DFT results

With Boltzmann equation in r²SCAN+rVV10, we obtain for monoclinic Cu₂Ga₂Te₃Se [C2] a wave-like tunneling fraction of the lattice thermal conductivity at room temperature from the Boltzmann transport equation with r2SCAN of 0.82 %, a max-to-min anisotropy ratio of the phonon thermal conductivity at room temperature from r²SCAN BTE calculations of 1.06, a smallest eigenvalue of the κL tensor at room temperature (r2SCAN-BTE) of 9.77 W/(m·K), an average phonon broadening relative to mode frequency at room temperature from the BTE with the r2SCAN functional of 1.30 % and a r²SCAN+rVV10 κl,avg at room temperature of 9.99 W/(m·K). With r²SCAN+U, we obtain for hexagonal Li₂Co₃NbO₈ [P6₃mc] a shear modulus G of 86 GPa and a Young's modulus of 223 GPa. With r²SCAN+U, we obtain for triclinic NiV₄(PO₄)₆ [P-1] a formation enthalpy of -2.38 eV per atom. Calculations on V6FeGe [Pm-3] with r²SCAN, for the best-conducting or the mean polarisation (remark: above a zero of ε1 at 0.69 eV that is too damped to count) yield a lowest plasmon excitation energy (polarization-averaged or polarized along the best-conducting direction) of 20.39 eV. With r²SCAN, we obtain for spinel CuRh₂S₄ a D_calc of 5.60 g/cm³, a formation energy with respect to competing phases of -46 meV/atom, a cohesive energy of 4.38 eV per atom and a N(EF) of 0.75 per eV per atom. Experiment gives it a density of 5.48 g/cm³ (cuprorhodisite). Calculations on orthorhombic EuBr₂ [Pnnm] with HSE06 yield a computed lowest direct bandgap of 3.41 eV and a computed band gap in the presence of spin-orbit coupling of 3.15 eV. With r²SCAN, we obtain for tetragonal MgPd₆Tl [I4mm] a bulk elastic modulus of 146 GPa. Calculations on cubic BaSnO₃ with r²SCAN+rVV10 yield a r2SCAN Boltzmann-transport lattice thermal conductivity κl along the best-conducting direction at room temperature of 9.09 W/(m·K). Calculations on trigonal AlSiTe₃ [P-31m] with r²SCAN+D4 yield a bulk elastic modulus of 28 GPa. Calculations on orthorhombic Ga₂GeO₅ [Pnnm] (temperature: 300) with HSE06 yield a largest principal value of the lattice thermal conductivity tensor at room temperature (HSE06, phonon BTE) of 5.30 W/(m·K), a HSE06-BTE average κ_lat at room temperature with no isotope scattering of 4.33 W/(m·K), a Γ_4ph/Γ_total of heat-carrying modes (300 K, BTE, HSE06) of 12.7 %, a phonon mean free path at which the normalized cumulative κL reaches 0.5 (BTE with HSE06, T = 300 K) of 35.3 nm, a phonon thermal conductivity along a at room temperature from the BTE with HSE06 force constants of 3.08 W/(m·K) and a b-axis lattice thermal conductivity at room temperature (HSE06, phonon BTE) of 4.52 W/(m·K). Calculations on the (010) surface of ScZr2N2 [Immm] with r²SCAN yield an electron work function of 3.06 eV. With r²SCAN+rVV10, we obtain for AgCu2AsTe4 [I-4] a magnetic moment per atom of 0.00 μB/atom. Calculations on orthorhombic Ti₂Ta₃B₆ [Cmmm] with r²SCAN yield an RMS Fermi velocity vF,rms of 5.55 10⁵ m/s, a ħω_p,a of 4.56 eV, a plasma frequency along the b axis of 3.12 eV and a Drude plasma frequency for E ∥ c of 3.39 eV. Calculations on orthorhombic Mg₂SnO₄ [Cmc2₁] with r²SCAN0 yield a formation enthalpy of -2.43 eV per atom. With r²SCAN+rVV10, we obtain for cubic Ca₅B₃N₆ [Im-3m] a D_calc of 2.68 g/cm³, a formation energy with respect to competing phases of 36 meV/atom, a cohesive energy of 5.51 eV per atom and a N(EF) of 0.37 per eV per atom. With r²SCAN+DMFT at 600 K with J = 1 eV and a fixed double counting, paramagnetic, with an assumed rate for phonons, we obtain for orthorhombic W₂MoMn₃B₄ [Amm2] (j: 1.0, double counting: fixed, bands: r2scan, kelvin: 600) a DMFT resistivity in the paramagnetic state at 600 K of 144 μΩ·cm and a Seebeck coefficient S of the paramagnetic phase at T = 600 K from DMFT of 7 uV/K.